Computed values

- orthorhombic tantalum pentoxide(010) surface (No. 59), t$_{film}$ = 6.5 Å: PBE ionization potential (IP) 5.58 eV
- monoclinic Al$_2$AsSb (No. 8): PBEsol shortest interatomic contact 2.572 Å
- orthorhombic TaNbAsP (No. 44): RPBE calculated band gap 0.00 eV
- vacancy-ordered double perovskite rubidium hexabromotellurate (No. 225): PBEsol formation energy -1.30 eV atom⁻¹